DFT results

r2SCAN run on Co in Fm-3m, Ti_Co + C_i defect complex, 108-site supercell finished: Ti–C separation in the most stable configuration found = 2.05 Å
ωB97X-D3(BJ) run on gas-phase protolysis TiCpCl3 + HCOOH → Ti(HCOO)Cl3 + CpH finished: d(Ti-C) for the reacting bond of reactant 1 = 2.32 Å, Ti-C Mayer BO (reacting bond, reactant 1) = 2.13, Hirshfeld partial charge on the Ti atom of the first reactant = 0.35 e, separation between the H and O atoms of the second reactant's reacting bond = 0.97 Å, Mayer bond order of the reacting H-O bond in the second reactant = 0.95